crystal  space group  system  theory  remark  result
ICl₃  #14  S_{Cl}, atomic position 4e: 0.29, 0.08, 0.32  HSE  -  (0/1+) donor level above the valence band 1.10 eV; donor ionization energy (0/1+) 1.79 eV; acceptor ionization energy (1-/0) 1.58 eV; (1-/0) acceptor level below the conduction band 1.31 eV
ordered MoSe₀.₅S₁.₅  #156  F_{Se}  DD-RSH-CAM  further charges may be stable  (0/1+) donor level above the valence band 0.55 eV; donor ionization energy (0/1+) 0.65 eV
K2TeO3  P-3  F on O's site, in the growth that favours it most  r2SCAN with HSE06 band edges  -  midgap formation energy 0.86 eV
Ba₄In₂Te₂Se₅  #127  In_{Ba}, 4g (0.15, 0.66, 0), in the defect's most favourable growth limit  r2SCAN+rVV10 with HSE06 band edges  -  midgap formation energy 0.48 eV
Sc₄AsS₂  #63  (130) slab, outermost layer ScAs, subsurface 2 Sc  r²SCAN  -  γ_surf 0.90 J m⁻²
Zn₂WO₄  #15  Wᵢ  r2SCAN with HSE06 band edges  further charges may be stable  zero-phonon energy for electron capture at a centre of charge +3 1.56 eV; reorganization energy for electron capture by the q = +3 defect 0.44 eV; average phonon energy for electron capture in charge state +3 38 meV; classical barrier for electron capture by multiphonon emission at a center of charge +3 0.71 eV; Eem (radiative e⁻ capture, initial charge +3) 1.12 eV; emission linewidth at room temperature for electron capture by the +3 charge state 0.39 eV
FeSi₂  #64  Vac_{Fe}, 8f (0, 0.19, 0.19), growth conditions giving the lowest defect formation energy  r2SCAN with HSE06 band edges  further charges may be stable  midgap formation energy 2.66 eV
CdZn3O4  Pmn21  Al on Zn's site, site 2a at 0 0.82 0.5  DD-RSH-CAM  further charges may be stable  (0/1+) donor level above the valence band 3.09 eV; donor ionization energy (0/1+) 0.02 eV
Sr₅(BO₃)₃F  #62  neutral Vac_{O}, Wyckoff position 8d at (0.22, 0.04, 0.6), in the O-rich limit  r²SCAN  -  defect formation enthalpy ΔHf 6.50 eV
ordered Mg₀.₅Zn₀.₅Se  #156  Al_{Zn}  HSE  -  (0/1+) donor level above the valence band 2.74 eV; donor ionization energy (0/1+) 0.04 eV
α-quartz SiO2  P3221  Al on Si's site next to F on O's site  HSE  the host may rearrange around F_O(0)  association energy (neutral defects, positive if bound) 6.31 eV
C9H9NNaO7PS  P-1  -  HSE  -  calculated energy band gap of an isolated layer 2.91 eV
BN  F-43m  Si on B's site next to interstitial H  HSE  -  metastable (1+/2+) double donor level above the valence band 3.01 eV; metastable (1+/2+) double donor level below the conduction band 2.78 eV; metastable (0/1+) donor level above the valence band 1.94 eV; metastable donor ionization energy (0/1+) 3.85 eV
IrSn₂  #225  (111) slab, outermost layer Sn, subsurface Ir  r²SCAN  -  γ_surf 0.82 J m⁻²
monoclinic HfO2  P21/c  Si on Hf's site next to Ti on Hf's site  PBE0  Si_Hf–Ti_Hf(-4) may not be converged; some electrons of Si_Hf(-2) may be the host's own  association energy (Si_{Hf}²⁻ + Ti_{Hf}²⁻ ⇌ (Si_{Hf}-Ti_{Hf})⁴⁻, positive if bound) -0.36 eV
AuSbTe  C2/c  (001) surface, ending in Sb over Au, from the bulk band edges  HSE  -  VBM depth below vacuum 5.06 eV